DFT results

| formula | space group | theory | result |
|---|---|---|---|
| rhombohedral NaZn$_2$InS$_4$ | R$\bar{3}$m | r²SCAN | total magnetic moment per atom 0.0 μ_B/atom |
| SiB2P2 | I-4 | r²SCAN | bulk modulus B 149 GPa |
| hexagonal LiPbBiCl$_6$ | P$\bar{6}$ | DD-RSH-CAM with spin-orbit coupling | theoretical E$_g$ 3.2 eV |
| K4Cu2Sb3Te8 | R-3m | r²SCAN | mean atomic volume 33 Å3/atom |